First-principles data

Sc11Ni4Zn9 in Cmmm by r²SCAN → nearest-neighbour Sc–Ni distance 2.53 angstrom, Zn–Zn nearest-neighbor distance 2.69 angstrom, nearest-neighbour Ni–Zn distance 2.72 angstrom, nearest-neighbour Sc–Zn distance 2.84 angstrom